First-principles data

| Formula | Symmetry | Functional | Result |
|---|---|---|---|
| BaSr12 | I4/m | r2SCAN | partial DOS of Ba 5d states at E_F per eV and Ba atom 0.91; partial DOS of Sr 4d states at E_F per eV and Sr atom 0.55 |
| Pd₅InAs | P4/mmm, No. 123 | r2SCAN | partial DOS of Pd 4d states at E_F per eV and Pd atom 0.11; partial DOS of In 5s states at E_F per eV and In atom 0.041; partial DOS of In 5p states at E_F per eV and In atom 0.14; partial DOS of As 4s states at E_F per eV and As atom 0.028; partial DOS of As 4p states at E_F per eV and As atom 0.21 |
| AgCo₂Te₄ | Fd3̄m, No. 227 | r2SCAN | partial DOS of Ag 4d states at E_F per eV and Ag atom 0.087; partial DOS of Co 3d states at E_F per eV and Co atom 0.33; partial DOS of Te 5s states at E_F per eV and Te atom 0.005; partial DOS of Te 5p states at E_F per eV and Te atom 0.38 |
| NiRhP | P6̄2m, No. 189 | r2SCAN | partial DOS of Ni 3d states at E_F per eV and Ni atom 0.30; partial DOS of Rh 4d states at E_F per eV and Rh atom 0.61; partial DOS of P 3p states at E_F per eV and P atom 0.23 |
| CsTl₂(CO₃)₂ | P1̄, No. 2 | r2SCAN | partial DOS of Tl 6s states at E_F per eV and Tl atom 0.29; partial DOS of Tl 6p states at E_F per eV and Tl atom 0.041; partial DOS of C 2p states at E_F per eV and C atom 0.007; partial DOS of O 2p states at E_F per eV and O atom 0.14 |
| Ba2YS3 | C2/m | r2SCAN+rVV10 | partial DOS of Ba 5d states at E_F per eV and Ba atom 0.50; partial DOS of Y 4d states at E_F per eV and Y atom 0.56; partial DOS of S 3p states at E_F per eV and S atom 0.039 |
| ErCd₂ | P6/mmm, No. 191 | r2SCAN | partial DOS of Er 5d states at E_F per eV and Er atom 1.29; partial DOS of Cd 4d states at E_F per eV and Cd atom 0.016 |
| Ni5ZnB2 | Immm | r2SCAN | partial DOS of Ni 3d states at E_F per eV and Ni atom 0.37; partial DOS of Zn 3d states at E_F per eV and Zn atom 0.007; partial DOS of B 2p states at E_F per eV and B atom 0.21 |
| LaAg5 | P6/mmm | r2SCAN | partial DOS of La 5d states at E_F per eV and La atom 1.24; partial DOS of La 4f states at E_F per eV and La atom 0.097; partial DOS of Ag 4d states at E_F per eV and Ag atom 0.050 |
| V3CoRu2 | P4/mmm | r2SCAN | partial DOS of V 3d states at E_F per eV and V atom 1.18; partial DOS of Co 3d states at E_F per eV and Co atom 0.28; partial DOS of Ru 4d states at E_F per eV and Ru atom 0.42 |
| SrNbO3 | Cmcm | r2SCAN | partial DOS of Sr 4d states at E_F per eV and Sr atom 0.047; partial DOS of Nb 4d states at E_F per eV and Nb atom 0.81; partial DOS of O 2p states at E_F per eV and O atom 0.053 |
| Ir₂VSi | P4/mmm, No. 123 | r2SCAN | partial DOS of Ir 5d states at E_F per eV and Ir atom 0.19; partial DOS of V 3d states at E_F per eV and V atom 0.87; partial DOS of Si 3p states at E_F per eV and Si atom 0.063 |
| ScHf₂Co | Cmcm, No. 63 | r2SCAN | partial DOS of Sc 3d states at E_F per eV and Sc atom 1.06; partial DOS of Hf 5d states at E_F per eV and Hf atom 0.78; partial DOS of Co 3d states at E_F per eV and Co atom 0.56 |
| PdAgAu₄ | P1̄, No. 2 | r2SCAN | partial DOS of Pd 4d states at E_F per eV and Pd atom 0.35; partial DOS of Ag 4d states at E_F per eV and Ag atom 0.042; partial DOS of Au 5d states at E_F per eV and Au atom 0.085 |
| CrUOSe₂ | C2/m, No. 12 | r2SCAN | partial DOS of Cr 3d states at E_F per eV and Cr atom 0.32; partial DOS of U 6d states at E_F per eV and U atom 0.12; partial DOS of U 5f states at E_F per eV and U atom 2.37; partial DOS of O 2p states at E_F per eV and O atom 0.061; partial DOS of Se 4p states at E_F per eV and Se atom 0.097 |
| Nb₅Cu | Cmmm, No. 65 | r2SCAN | partial DOS of Nb 4d states at E_F per eV and Nb atom 1.03; partial DOS of Cu 3d states at E_F per eV and Cu atom 0.24 |